Q: What does HSE06 give for Cs2SeF2Cl4 (I4/mmm) (under uniaxial strain of +1.5% in the [110] direction)?
A: The lowest optical-branch frequency at the BZ center (negative for an imaginary mode) is -29.10 cm^-1.